{"compound": "Na5In2Ga3O10", "space_group": "I-4", "system": "(100) surface", "method": "r2SCAN+rVV10", "ionization energy [eV]": 5.43}
{"compound": "ordered Ga₀.₂₅Al₀.₇₅N (010)", "space_group": "Pmn2₁", "method": "DFT-r2SCAN", "ionization energy [eV]": 5.89}
{"compound": "S₁₀Sc₃Ta₂ (001)", "space_group": "P-1", "method": "r2SCAN+D4", "ionization energy [eV]": 6.39}
{"compound": "Rb5Gd2Sc3O10", "space_group": "C2/m", "system": "(151) surface", "method": "r2SCAN+rVV10", "ionization energy [eV]": 3.52}
{"compound": "Ge2NbOF7", "space_group": "P21", "system": "(10-1) surface", "method": "r2SCAN+rVV10", "ionization energy [eV]": 7.36}
{"compound": "W2O3(BO3)2", "space_group": "R-3c", "system": "(0001) surface", "method": "DFT-r2SCAN", "ionization energy [eV]": 7.97}
{"compound": "Ba₃F₅I (001)", "space_group": "P4/nmm", "method": "DFT-r2SCAN", "ionization energy [eV]": 7.17}
{"compound": "AsO₃Sc (0001)", "space_group": "P6₃22", "method": "r2SCAN+rVV10", "ionization energy [eV]": 6.15}
{"compound": "thortveitite-type As₂Mg₂O₇ (110)", "method": "DFT-r2SCAN", "ionization energy [eV]": 7.99}
{"compound": "N₄Zr₃ (100)", "space_group": "Pnma", "method": "DFT-r2SCAN", "ionization energy [eV]": 5.69}
{"compound": "As₃LiSr₂Zn₂ (0001)", "space_group": "P6₃/mmc", "method": "r2SCAN+rVV10", "ionization energy [eV]": 4.73}
{"compound": "Mg2SeF2", "space_group": "I41/amd", "system": "(116) surface", "method": "DFT-r2SCAN", "ionization energy [eV]": 6.58}
{"compound": "Gd₂Mn₂O₇ (010)", "space_group": "Ima2", "method": "DFT-r2SCAN", "ionization energy [eV]": 5.39}
{"compound": "Al₂MgO₈Si₂ (120)", "space_group": "Cmce", "method": "DFT-r2SCAN", "ionization energy [eV]": 6.69}
{"compound": "BrCuHgTe (001)", "space_group": "Pmma", "method": "r2SCAN+rVV10", "ionization energy [eV]": 5.54}
{"compound": "AuCsIn₂S₄ (01-11)", "space_group": "P-3m1", "method": "r2SCAN+rVV10", "ionization energy [eV]": 4.69}
{"compound": "LiCuSi2B12", "space_group": "Cc", "system": "(010) surface", "method": "DFT-r2SCAN", "ionization energy [eV]": 4.57}
{"compound": "SiTe2", "space_group": "I-43m", "system": "(110) surface", "method": "DFT-r2SCAN", "ionization energy [eV]": 5.53}
{"compound": "GeSi3O8", "space_group": "P3221", "system": "(10-10) surface", "method": "DFT-r2SCAN", "ionization energy [eV]": 8.05}
{"compound": "O₈P₂W (100)", "space_group": "C2/m", "method": "r2SCAN+rVV10", "ionization energy [eV]": 8.47}
{"compound": "AlO₄W (110)", "space_group": "P2₁/c", "method": "r2SCAN+U", "ionization energy [eV]": 5.79}
{"compound": "CdGeO₃ perovskite (012)", "space_group": "Pnma", "method": "DFT-r2SCAN", "ionization energy [eV]": 6.99}
{"compound": "ordered B₂Se₁.₅S₁.₅ (0001)", "space_group": "P-62c", "method": "r2SCAN+rVV10", "ionization energy [eV]": 6.36}
{"compound": "O₉Si₂Sr₆Te (110)", "space_group": "Fm-3m", "method": "DFT-r2SCAN", "ionization energy [eV]": 4.33}